DFT results

amorphous Al₂O₃ with 7.2×10¹⁴ OH/cm², full inhibitor layer of 1,2,4-triazole (bound by triazole + OH* → C2H2N3* + H2O), 2.7 molecules per nm² in a 1.11 nm² surface cell by rev-vdW-DF2//r²SCAN+rVV10 (remark: r2SCAN+rVV10 missed its lab check on layers' densities and losses; another form might fill its gaps; one patch of a glass that a learned potential made; sensitive to the site; some protons have moved; the slab has a lower form) => layer-averaged reaction energy per molecule -0.45 eV, re-adsorption reaction energy of the least strongly bound molecule -0.35 eV
amorphous MoO3 with 4.1 OH per nm² (a model of molybdenum's native oxide), full inhibitor layer of butylphosphonic acid (bound by BuPO3H2 + OH* → PC4H10O3* + H2O), 1.46 nm² cell, 3.4 molecules per nm² by HSE06-D3(BJ)//r²SCAN+rVV10 (remark: r2SCAN+rVV10 missed its lab check on layers' densities and losses; one patch of a glass that a learned potential made; sensitive to the site; some protons have moved) => layer-averaged reaction energy per molecule -0.79 eV, re-adsorption reaction energy of the least strongly bound molecule -0.61 eV
amorphous HfO₂ with 6.7×10¹⁴ OH/cm², full inhibitor layer of hexafluoroacetylacetone (enol) (bound by Hhfac + OH* → C5HO2F6* + H2O), 2.5 molecules per nm² in a 1.19 nm² surface cell by r²SCAN+rVV10 (remark: this method missed its lab check on layers' densities and losses; one patch of a glass that a learned potential made) => layer-averaged reaction energy per molecule -0.87 eV, re-adsorption reaction energy of the least strongly bound molecule -0.82 eV
amorphous SiO2 with 4.1 OH per nm², full inhibitor layer of hexamethyldisilazane (bound by SiMe3(NHSiMe3) + H* → SiC3H9* + SiC3H11N), 1.45 nm² cell, 2.8 molecules per nm² by rev-vdW-DF2//r²SCAN+rVV10 (remark: r2SCAN+rVV10 missed its lab check on layers' densities and losses; one patch of a glass that a learned potential made; the slab has a lower form) => layer-averaged reaction energy per molecule -0.65 eV, re-adsorption reaction energy of the least strongly bound molecule -0.38 eV
clean Cu(111) surface, full inhibitor layer of acetic acid (bound by AcOH → C2H3O2* + ½ H2), 6.7 molecules per nm² in a 1.48 nm² surface cell by rev-vdW-DF2//r²SCAN+rVV10 (remark: r2SCAN+rVV10 missed its lab check on layers' densities and losses) => layer-averaged reaction energy per molecule -0.56 eV, re-adsorption reaction energy of the least strongly bound molecule -0.50 eV
amorphous Ta₂O₅ with 4.7×10¹⁴ OH/cm², full inhibitor layer of bis(dimethylamino)dimethylsilane (bound by SiMe2(NMe2)2 + H* → SiC4H12N* + C2H7N), 3.1 molecules per nm² in a 1.27 nm² surface cell by rev-vdW-DF2//r²SCAN+rVV10 (remark: r2SCAN+rVV10 missed its lab check on layers' densities and losses; one patch of a glass that a learned potential made; the slab has a lower form) => layer-averaged reaction energy per molecule -1.13 eV, re-adsorption reaction energy of the least strongly bound molecule -0.72 eV
hydroxylated monoclinic ZrO2(-111), with 4.5 bridging OH per nm², full inhibitor layer of acetylacetone (enol) (bound by Hacac + OH* → C5H7O2* + H2O), 1.33 nm² cell, 3.0 molecules per nm² by r²SCAN+rVV10 (remark: this method missed its lab check on layers' densities and losses) => layer-averaged reaction energy per molecule -0.85 eV, re-adsorption reaction energy of the least strongly bound molecule -0.53 eV
adsorbate-free (010) face of NiSi (Miller indices referred to the Pnma cell with b shortest), full inhibitor layer of aniline (bound by aniline → C6H6N* + H*), 2.7 molecules per nm² in a 1.13 nm² surface cell by rev-vdW-DF2//r²SCAN+rVV10 (remark: r2SCAN+rVV10 missed its lab check on layers' densities and losses; the slab has a lower form) => layer-averaged reaction energy per molecule -1.45 eV, re-adsorption reaction energy of the least strongly bound molecule -1.07 eV
bare W(110), full inhibitor layer of hexanethiol (bound by HexSH → C6H13S* + ½ H2), 1.48 nm² cell, 6.1 molecules per nm² by rev-vdW-DF2//r²SCAN+rVV10 (remark: r2SCAN+rVV10 missed its lab check on layers' densities and losses) => layer-averaged reaction energy per molecule -2.52 eV, re-adsorption reaction energy of the least strongly bound molecule -2.43 eV
clean Mo(110) surface, full inhibitor layer of diethyl disulfide (bound by Et2S2 → 2 C2H5S*), 2.6 molecules per nm² in a 1.54 nm² surface cell by optB88-vdW//r²SCAN+rVV10 (remark: r2SCAN+rVV10 missed its lab check on layers' densities and losses) => layer-averaged reaction energy per molecule -4.98 eV, re-adsorption reaction energy of the least strongly bound molecule -4.29 eV
clean Ru(0001) surface, full inhibitor layer of 1,3-dimethylimidazol-2-ylidene (bound by IMe → C5H7N2* + ½ H2), 3.8 molecules per nm² in a 1.57 nm² surface cell by optB88-vdW//r²SCAN+rVV10 (remark: r2SCAN+rVV10 missed its lab check on layers' densities and losses) => layer-averaged reaction energy per molecule -1.89 eV, re-adsorption reaction energy of the least strongly bound molecule -0.69 eV
bare TiN(100) slab, full inhibitor layer of HCOOH (bound by HCOOH → CHO2* + ½ H2), 5.6 molecules per nm² in a 1.78 nm² surface cell by r²SCAN+rVV10 (remark: this method missed its lab check on layers' densities and losses; its electronic state is in doubt) => layer-averaged reaction energy per molecule -2.49 eV, re-adsorption reaction energy of the least strongly bound molecule -2.40 eV
amorphous Si3N4 with 4.3 NH2 and 4.3 NH per nm², full inhibitor layer of isopropanol (bound by iPrOH → C3H7O* + H*, opening a bond of the surface), 1.16 nm² cell, 1.7 molecules per nm² by optB88-vdW//r²SCAN+rVV10 (remark: r2SCAN+rVV10 missed its lab check on layers' densities and losses; one more molecule would fit; one patch of a glass that a learned potential made; sensitive to the site; the slab has a lower form; this layer may not form) => layer-averaged reaction energy per molecule -1.73 eV, re-adsorption reaction energy of the least strongly bound molecule -1.67 eV
clean Ir(111) surface, full inhibitor layer of aniline (bound by aniline → aniline*), 1.3 molecules per nm² in a 1.59 nm² surface cell by rev-vdW-DF2//r²SCAN+rVV10 (remark: r2SCAN+rVV10 missed its lab check on layers' densities and losses; one more molecule would fit) => layer-averaged reaction energy per molecule -2.23 eV, re-adsorption reaction energy of the least strongly bound molecule -1.97 eV
disordered RuO₂ layer on Ru(0001), with 3.8 OH per nm² (a model of ruthenium's native oxide), full inhibitor layer of acetic acid (bound by AcOH + OH* → C2H3O2* + H2O), 3.8 molecules per nm² in a 1.57 nm² surface cell by optB88-vdW//r²SCAN+rVV10 (remark: r2SCAN+rVV10 missed its lab check on layers' densities and losses; its electronic state is in doubt; one patch of a glass that a learned potential made; sensitive to the site) => layer-averaged reaction energy per molecule -0.47 eV, re-adsorption reaction energy of the least strongly bound molecule -0.33 eV